Calculated properties

Li2Sr2BrCl5 in P1 by PBEsol -> bulk modulus 19 GPa
Ca₃Zn₅S₇Se in P3m1 by PET-MAD-S 1.6 (machine-learned potential) -> formation energy -1.34 eV per atom
GaB₂NAs₂ in P3m1 by PBEsol on HSE06 bands+SOC -> electron mobility at 300 K (mean over directions) 1539 cm²/(V s), electron mobility at 300 K (in the basal plane) 1271 cm²/(V s), electron mobility at 300 K (along c) 2074 cm²/(V s), hole mobility at 300 K (mean over directions) 429.7 cm²/(V s), hole mobility at 300 K (in the basal plane) 605.4 cm²/(V s), hole mobility at 300 K (along c) 78.31 cm²/(V s)
SnZrSSe₃ in P3m1 by optB88-vdW -> volume 25.8 Å³ per atom
CuGaW₂O₆ in R3 by r2SCAN -> density of states within about 0.2 eV of the Fermi level 0.519 states/eV per atom
Hf₂NbZn in P4/mmm by PBEsol+DMFT -> calculated band gap 0.00 eV
CuAuIn₂Te₄ in I4̄ by PBEsol -> formation energy -0.19 eV per atom
MgGa₂GeO₆ in R3 by r2SCAN -> static dielectric constant 12.3